DFT results

Within strained cells' levels (r2SCAN, without spin-orbit coupling), LiMoO2 in P-1 is found to have an electron deformation potential of 2.5 eV.